Computed values

AgSbSe2 (P4mm, no. 99) by PBEsol+D3 → density of states N(E) averaged over approximately E_F ± 0.4 eV 0.295 states/eV per atom
ZrVN2 (P3m1, no. 156), +2% (0001) biaxial strain by DFT (PBEsol) (remark: doubtful) → energy relative to the unstrained structure 8.181 meV/atom
MnAu5Ag2 (I4/mmm, no. 139) by WC → theoretical VBM–CBM gap 0.00 eV
YGaCO (P63mc, no. 186) by ωB97X → theoretical minimum direct band gap 8.093 eV, median energy of optical transitions 11.74 eV
MgPd2Ga (Fm-3m, no. 225) by DFT-LDA → atomic volume 14.3 Å^3/atom
RhCo3 (P-6m2, no. 187), under uniaxial strain of -0.5% in the [0001] direction by r2SCAN+rVV10 → density of states N(E) averaged over approximately E_F ± 0.2 eV 0.773 states/eV per atom, ⟨v_F⟩ 3.884 10⁵ m/s, spin polarization around the Fermi energy -59.96 %, largest atomic spin magnetic moment 1.917 μB
Rb4Al5In (Imm2, no. 44), (001) biaxial strain, ε_∥ = +2%, ε_⊥ = 0 by DFT (r2SCAN) → energy relative to the unstrained structure 4.503 meV/atom, half-trace of the in-plane stress tensor (compression negative) 1.041 GPa
In8NAs4Sb3 (R3m) by DFT (PBEsol) → atomic volume 28.9 Å^3/atom